Q: What does transition-state theory on rev-vdW-DF2//r2SCAN+rVV10 (no better than guessing on published processes) give for the initial uptake of MoO2Cl2 after the inhibitor 3-hexyne (100 Pa; a full layer wherever it stays) on pristine Mo(110) against hydroxylated m-ZrO₂(-111) carrying 4.5 μ-OH per nm² (precursor gas at 10 Pa) (remark: this method missed its lab check on sticking probabilities; first steps on ideal surfaces, not a film's selectivity; this approach missed its lab check on selectivity; uptake on Mo(110) is rough; uptake on ZrO2 is rough)?
A: The log10 uptake rate on Mo(110) minus log10 uptake rate on ZrO₂ at 250 °C is -7.7, the log10 uptake rate on Mo(110) minus log10 uptake rate on ZrO₂ at 400 °C is -7.1 and the log10 uptake rate on Mo(110) minus log10 uptake rate on ZrO₂ at 550 °C is -6.6.